{"formula": "CoRuSi8Ti2", "sg": "P2/m, no. 10", "xc": "PBE", "volumetric mass density [g/cc]": 4.359, "average distance from each atom to its closest neighbor [Å]": 2.418, "unit cell dimension a [Å]": 6.364, "cell length b [Å]": 3.660, "lattice constant c [Å]": 8.138, "lattice parameter β (conventional cell) [deg]": 105.1}
{"formula": "PbHfO3 (lead hafnate)", "sg": "I4/m, no. 87", "xc": "r2SCAN", "volumetric mass density [g/cc]": 8.549, "average distance from each atom to its closest neighbor [Å]": 2.012, "unit cell dimension a [Å]": 13.07, "lattice constant c [Å]": 3.943, "average Hf-site bond length (4 nearest neighbors) [Å]": 1.995}